Simulation summary

| formula | space group | case | theory | remark | result |
|---|---|---|---|---|---|
| diamond cubic Si | - | chlorine at an interstitial site adjacent to selenium on a lattice site, charge +1, atom: Cl with 1 Si at 2.06 Å, part of the defect | HSE06 ΔSCF on r2SCAN geometries | such values missed their lab check, which had only other elements; one k-point can split like atoms by about 0.3 eV | Cl 2p binding energy minus that of interstitial chlorine in charge state +1 -1.28 eV |
| an adlayer of CH3 on Mo/Si-terminated tetragonal MoSi2(110) | - | 1.25 nm² cell | optB88-vdW//rev-vdW-DF2 | not checked against measurements | integral adsorption energy per adsorbate at 0.8 nm⁻² (negative if bound) -2.00 eV; integral adsorption energy per adsorbate at 5.6 nm⁻² (negative if bound) -2.02 eV; integral adsorption energy per adsorbate at 7.2 nm⁻² (negative if bound) -1.99 eV |
| monoclinic HfO₂ | - | oxygen-site sulfur, charge -1, spin 1/2, on the O site with 3 Hf at a mean 2.08 Å, about C1 symmetry, nucleus: O with 4 Hf at 2.13 to 2.27 Å, 2.14 Å from the atom with the most spin | HSE06 | - | oxygen-17 hyperfine interaction tensor eigenvalue closest to zero 5.55 MHz; intermediate-magnitude principal value of the ¹⁷O hyperfine tensor 7.97 MHz; ¹⁷O HFC principal value A_ii (greatest in magnitude) -11.7 MHz; core contribution to the ¹⁷O Fermi contact term 2.85 MHz |
| O-covered Pt(111) at a coverage of 7.5 O atoms/nm², starting from the clean surface | - | removal of one surface atom as PtO2(g), cell area 0.80 nm² | r2SCAN+rVV10 | not checked against measurements; a rebuilt layer, which a real surface needn't reach; an upper bound | energy cost of removal at the easiest site found, with any ligands abstracted from the surface 5.05 eV |
| surface decomposition of AlI₂* to AlI* + I* on the Al termination of Al₃Ta(110) | - | - | harmonic transition-state theory on r2SCAN+rVV10//rev-vdW-DF2 | the same calculation in rev-vdW-DF2 missed its lab check on barriers; the surface itself rearranges | log10 of the reverse rate constant in s⁻¹ at 300 °C, per site at unit coverages 13.1 |
| short-circuited Au(001)/BaTiO₃(001)/Au(001) capacitor with a tetragonal P4mm film | - | single-domain slab of 16 cation layers, bottom plane TiO₂, top plane BaO, fcc Au constrained to the slab's in-plane lattice, abrupt contacts, initially downward polarization spontaneously reversed to upward | PBEsol with a finer k-mesh on r2SCAN+rVV10 geometries | the same calculation in HSE06 missed its lab check; sensitive to the k-mesh; a band edge is near the Fermi level in r2SCAN+rVV10, so carriers may spill into the film | n-type SBH (polarization away from the interface) 0.24 eV; electron barrier height for polarization directed toward the interface 0.43 eV; hole Schottky barrier height with polarization pointing away from the interface 1.59 eV; hole injection barrier at the electrode to which the polarization points 1.40 eV |
| gas-phase dissociative electron attachment e⁻ + GeMeEt → GeEt + CH3⁻ | - | - | CCSD(T)//ωB97X-D3(BJ) | not checked against measurements | 0 K thermochemical threshold energy 2.69 eV |
| amorphous Si₃N₄ surface with 4.3 NH₂ nm⁻² and 4.3 NH nm⁻² | - | HfI4 adsorbed on a full inhibitor layer of acetic acid (bound by AcOH + NH2* → C2H3O2* + NH3; 4.3 per nm²), supercell area of 1.16 nm² | transition-state theory on rev-vdW-DF2//r2SCAN+rVV10 | not checked against measurements; one patch of a glass that a learned potential made; the slab has a lower form; with estimated vibrations | Arrhenius E_a for molecular desorption at 250 °C 1.08 eV; log10(k_des/s⁻¹) for molecular desorption at 150 °C 6.3; log10(k_des/s⁻¹) for molecular desorption at 250 °C 8.8; log10(k_des/s⁻¹) for molecular desorption at 350 °C 10.5 |
| bare W(110) versus amorphous Si3N4 with 4.3 NH2 and 4.3 NH per nm² | - | initial uptake of methoxo(methyl)bis(methylcyclopentadienyl)hafnium after the inhibitor aniline (100 Pa; a layer with a one-molecule gap in each cell wherever it stays), precursor at 10 Pa | transition-state theory on r2SCAN+rVV10 (no better than guessing on published processes) | this method missed its lab check on sticking probabilities; first steps on ideal surfaces, not a film's selectivity; one patch of a glass that a learned potential made; the slab has a lower form; this approach missed its lab check on selectivity; uptake on W(110) is rough | log10 uptake rate on W(110) minus log10 uptake rate on Si₃N₄ at 150 °C 8.5 |
| F-for-O substitution in amorphous Ga-Zn oxide with 1 Ga to every 5 Zn | - | charge +1, as a fluoride ion, with F bonded to Ga at 1.92 Å, Zn at 2.32 Å, Zn at 2.34 Å, Zn at 2.42 Å | r2SCAN | a learned potential made the glass | highest harmonic frequency from a partial Hessian of the defect atoms only 387 cm⁻¹; net atomic charge of that F from Bader analysis -0.81 e |
| fluorinated wurtzite ZnO(10-10) with 11.9 F/nm² | - | reaction Zn* + 2 F* + Sn(acac)2(g) → Zn vacancy + ZnF(acac)(g) + SnF(acac)(g) at a top Zn atom (originally bonded to 4 F and 1 O), cell area 1.34 nm² | HSE06-D3(BJ)//r2SCAN+rVV10 | r2SCAN+rVV10 missed its lab check on which materials etch; the surface is metastable, as it has a lower form | overall reaction energy per atom removed 1.81 eV |
| 4H-SiC | P6₃mc, no. 186 | hydrogen at an interstitial site adjacent to hydrogen at an interstitial site, 4H polytype, charge 0, C3v symmetry, local vibrational mode: the 2nd highest of 3, mainly a rattling of the whole H2 molecule, 2-fold degenerate | RPBE at r2SCAN's lattice | - | harmonic frequency 1297 cm⁻¹ |